DFT results

formula, symmetry, case, theory, remark, result
monoclinic zirconia, No. 14, "vacancy–yttrium defect pair (v_O–Y_Zr), charge +1, on the O site with 3 Zr at 2.05 to 2.16 Å, atom: Zr with 6 O at 2.04 to 2.16 Å, 2.3 Å from the defect", DFT (r2SCAN), -, Bader charge of Zr (ground state) 2.62 e; change in the Bader charge of Zr (from the perfect crystal) -0.04 e
"Ir(111), with a quarter layer of O in fcc hollows (2×2)", -, "Cl atom (bonded to W, and to Ir of the surface; Cl-W 2.82 Å, Cl-surface Ir 2.34 Å) of intact adsorbed WOCl4, coverage 0.98 per nm²", r2SCAN ΔSCF on r2SCAN+rVV10 geometries, "not checked against measurements; partly dissociated, with a bond stretched by over 18%; at best metastable, as a reacted form is lower; a bond of the surface opens", "core-level Cl 2p3/2 binding-energy shift (relative to Cl bonded to W in gaseous WOCl4, after adding the adsorbate-free surface's work function) -2.90 eV; initial-state part of the Cl 2p3/2 shift (relative to Cl bonded to W in gaseous WOCl4, after adding the adsorbate-free surface's work function) -0.47 eV; final-state (screening) part of the Cl 2p3/2 shift (relative to Cl bonded to W in gaseous WOCl4, after adding the adsorbate-free surface's work function) -2.43 eV"